{"compound": "monoclinic Cd2SeTe", "space_group": "#8", "system": "Zn dopant on a Cd site (ZnCd) (site 3 of 4), 1 out of 16", "method": "DFT-PBEsol", "substitution energy [eV]": 0.0}
{"compound": "HgZn2Se3", "space_group": "Cc", "method": "DSH", "theoretical widest gap near the Fermi level [eV]": 1.824, "theoretical gap between filled and empty levels [eV]": 1.824}
{"compound": "ytterbium trialuminide (YbAl3)", "system": "(311) slab, ≈8 Å thick, Al → Pb substitution at the outermost Al sites", "method": "DFT-PBEsol", "mean distance to the nearest neighbour [Å]": 2.871, "height between the outermost atoms [Å]": 7.108, "distance from a replaced site to the nearest atom of the rest of the film [Å]": 2.852}
{"compound": "(010) monoclinic YSbS3 surface", "space_group": "#11", "system": "8.1 Å thick", "method": "vdW-DF3-opt1", "electron affinity [eV]": 4.2}